compound & space group & system & method & N(E) within ~0.2 eV of E$_{F}$ [states/eV per atom] \\
\hline
IrZr & Cmcm & (001) surface, 6.5 Å slab & r2SCAN+SOC & 0.638 \\
NW & Pm-3m & (110) surface, 9.6 Å slab & r²SCAN & 0.421 \\